Crystal; Space group; Functional; Result
Zr2Pd4Zn3; No. 12; r2SCAN; "EFG tensor eigenvalue V_zz for Zr 4.36 ×10²¹ V/m²; EFG asymmetry (Zr) 0.22; Zr quadrupolar coupling constant C_Q (absolute value) 18.5 MHz; highest zero-field quadrupole resonance frequency of the Zr nuclei 5.51 MHz"
Rb2SiSe4; No. 12; r2SCAN+rVV10; "EFG tensor eigenvalue V_zz for Si -3.21 ×10²¹ V/m²; EFG asymmetry (Si) 0.25"
YPt2GeSi; No. 129; r2SCAN; "EFG tensor eigenvalue V_zz for Y 1.24 ×10²¹ V/m²; EFG asymmetry (Y) 0.00; EFG tensor eigenvalue V_zz for Ge -1.24 ×10²¹ V/m²; EFG asymmetry (Ge) 0.00; Ge quadrupolar coupling constant C_Q (absolute value) 5.90 MHz; highest zero-field quadrupole resonance frequency of the Ge nuclei 0.983 MHz"
Sc5TiIn2; No. 38; r2SCAN; "EFG tensor eigenvalue V_zz for Ti 0.87 ×10²¹ V/m²; EFG asymmetry (Ti) 0.31; Ti quadrupolar coupling constant C_Q (absolute value) 5.19 MHz; highest zero-field quadrupole resonance frequency of the Ti nuclei 1.10 MHz"
LaSc2Mg; No. 99; r2SCAN; "EFG tensor eigenvalue V_zz for La -15.3 ×10²¹ V/m²; EFG asymmetry (La) 0.00; La quadrupolar coupling constant C_Q (absolute value) 76.4 MHz; highest zero-field quadrupole resonance frequency of the La nuclei 16.4 MHz; EFG tensor eigenvalue V_zz for Mg -0.41 ×10²¹ V/m²; EFG asymmetry (Mg) 0.00"
LaScPd2Zn2; No. 164; r2SCAN; "EFG tensor eigenvalue V_zz for La -3.92 ×10²¹ V/m²; EFG asymmetry (La) 0.00; La quadrupolar coupling constant C_Q (absolute value) 19.5 MHz; highest zero-field quadrupole resonance frequency of the La nuclei 4.18 MHz; EFG tensor eigenvalue V_zz for Sc 2.22 ×10²¹ V/m²; EFG asymmetry (Sc) 0.00"
CaAu2Ga6; No. 123; r2SCAN; "EFG tensor eigenvalue V_zz for Ca 2.40 ×10²¹ V/m²; EFG asymmetry (Ca) 0.00; Ca quadrupolar coupling constant C_Q (absolute value) 2.36 MHz; highest zero-field quadrupole resonance frequency of the Ca nuclei 0.506 MHz"
W2Rh9Cu; P4/mmm; r2SCAN; "EFG tensor eigenvalue V_zz for W 0.31 ×10²¹ V/m²; EFG asymmetry (W) 0.00; EFG tensor eigenvalue V_zz for Cu 1.15 ×10²¹ V/m²; EFG asymmetry (Cu) 0.00; Cu quadrupolar coupling constant C_Q (absolute value) 6.11 MHz; highest zero-field quadrupole resonance frequency of the Cu nuclei 3.06 MHz"
Na2TlCeI6; R3; r2SCAN+U; "EFG tensor eigenvalue V_zz for Tl 2.54 ×10²¹ V/m²; EFG asymmetry (Tl) 0.00"
C30H26F8N4O2; No. 2; r2SCAN+rVV10; "EFG tensor eigenvalue V_zz for O -15.5 ×10²¹ V/m²; EFG asymmetry (O) 1; O quadrupolar coupling constant C_Q (absolute value) 9.62 MHz; highest zero-field quadrupole resonance frequency of the O nuclei 2.55 MHz"
VMn3Pd12; No. 123; r2SCAN; "EFG tensor eigenvalue V_zz for V -0.64 ×10²¹ V/m²; EFG asymmetry (V) 0.00; V quadrupolar coupling constant C_Q (absolute value) 0.802 MHz; highest zero-field quadrupole resonance frequency of the V nuclei 0.172 MHz"
Ag2BiGeTe4; No. 121; r2SCAN+rVV10; "EFG tensor eigenvalue V_zz for Ag 2.52 ×10²¹ V/m²; EFG asymmetry (Ag) 0.00; EFG tensor eigenvalue V_zz for Bi -61.9 ×10²¹ V/m²; EFG asymmetry (Bi) 0.00; Bi quadrupolar coupling constant C_Q (absolute value) 632 MHz; highest zero-field quadrupole resonance frequency of the Bi nuclei 105 MHz"
Cu2TeS; R3m; r2SCAN; "EFG tensor eigenvalue V_zz for Te -18.7 ×10²¹ V/m²; EFG asymmetry (Te) 0.00; EFG tensor eigenvalue V_zz for S -0.13 ×10²¹ V/m²; EFG asymmetry (S) 0.00; S quadrupolar coupling constant C_Q (absolute value) 0.225 MHz; highest zero-field quadrupole resonance frequency of the S nuclei 0.112 MHz"
BaRhGe; P21/c; r2SCAN; "EFG tensor eigenvalue V_zz for Ba -5.38 ×10²¹ V/m²; EFG asymmetry (Ba) 0.20; Ba quadrupolar coupling constant C_Q (absolute value) 30.7 MHz; highest zero-field quadrupole resonance frequency of the Ba nuclei 15.5 MHz; EFG tensor eigenvalue V_zz for Rh 8.88 ×10²¹ V/m²; EFG asymmetry (Rh) 0.35"
CaInMo2O8; No. 82; r2SCAN+U; "EFG tensor eigenvalue V_zz for Ca -0.66 ×10²¹ V/m²; EFG asymmetry (Ca) 0.01; Ca quadrupolar coupling constant C_Q (absolute value) 0.651 MHz; highest zero-field quadrupole resonance frequency of the Ca nuclei 0.140 MHz; EFG tensor eigenvalue V_zz for In 6.98 ×10²¹ V/m²; EFG asymmetry (In) 0.01"
MgInGaSe4; I-4; r2SCAN+rVV10; "EFG tensor eigenvalue V_zz for Mg 0.43 ×10²¹ V/m²; EFG asymmetry (Mg) 0.00; Mg quadrupolar coupling constant C_Q (absolute value) 2.05 MHz; highest zero-field quadrupole resonance frequency of the Mg nuclei 0.614 MHz; EFG tensor eigenvalue V_zz for In 0.45 ×10²¹ V/m²; EFG asymmetry (In) 0.00"
MnCoGe; No. 189; r2SCAN; "EFG tensor eigenvalue V_zz for Mn -1.34 ×10²¹ V/m²; EFG asymmetry (Mn) 0.86; Mn quadrupolar coupling constant C_Q (absolute value) 10.7 MHz; highest zero-field quadrupole resonance frequency of the Mn nuclei 2.88 MHz; EFG tensor eigenvalue V_zz for Ge 10.4 ×10²¹ V/m²; EFG asymmetry (Ge) 0.10"
Sc6ZnIn; No. 123; r2SCAN; "EFG tensor eigenvalue V_zz for Zn -0.25 ×10²¹ V/m²; EFG asymmetry (Zn) 0.00; Zn quadrupolar coupling constant C_Q (absolute value) 0.733 MHz; highest zero-field quadrupole resonance frequency of the Zn nuclei 0.220 MHz; EFG tensor eigenvalue V_zz for In 0.75 ×10²¹ V/m²; EFG asymmetry (In) 0.00"
AgGaAl; No. 12; r2SCAN; "EFG tensor eigenvalue V_zz for Ag 1.08 ×10²¹ V/m²; EFG asymmetry (Ag) 0.36; EFG tensor eigenvalue V_zz for Ga -6.88 ×10²¹ V/m²; EFG asymmetry (Ga) 0.19; Ga quadrupolar coupling constant C_Q (absolute value) 28.4 MHz; highest zero-field quadrupole resonance frequency of the Ga nuclei 14.3 MHz"
ScHfAl6; No. 123; r2SCAN; "EFG tensor eigenvalue V_zz for Sc 0.79 ×10²¹ V/m²; EFG asymmetry (Sc) 0.00; Sc quadrupolar coupling constant C_Q (absolute value) 4.18 MHz; highest zero-field quadrupole resonance frequency of the Sc nuclei 0.896 MHz; EFG tensor eigenvalue V_zz for Hf -3.81 ×10²¹ V/m²; EFG asymmetry (Hf) 0.00"
NaHg2OsO4; I-4m2; r2SCAN+rVV10; "EFG tensor eigenvalue V_zz for Na 1.39 ×10²¹ V/m²; EFG asymmetry (Na) 0.00; Na quadrupolar coupling constant C_Q (absolute value) 3.49 MHz; highest zero-field quadrupole resonance frequency of the Na nuclei 1.74 MHz; EFG tensor eigenvalue V_zz for O -6.82 ×10²¹ V/m²; EFG asymmetry (O) 0.87"
CaMn5Cl12; C2/m; r2SCAN+U+rVV10; "EFG tensor eigenvalue V_zz for Ca 0.94 ×10²¹ V/m²; EFG asymmetry (Ca) 0.00; Ca quadrupolar coupling constant C_Q (absolute value) 0.927 MHz; highest zero-field quadrupole resonance frequency of the Ca nuclei 0.199 MHz"
In6GeBr8; No. 148; r2SCAN+rVV10; "EFG tensor eigenvalue V_zz for In -3.59 ×10²¹ V/m²; EFG asymmetry (In) 0.56; In quadrupolar coupling constant C_Q (absolute value) 66.9 MHz; highest zero-field quadrupole resonance frequency of the In nuclei 10.9 MHz; EFG tensor eigenvalue V_zz for Ge 0.84 ×10²¹ V/m²; EFG asymmetry (Ge) 0.00"
H2Te; No. 11; r2SCAN+rVV10; "EFG tensor eigenvalue V_zz for Te -61.5 ×10²¹ V/m²; EFG asymmetry (Te) 0.37"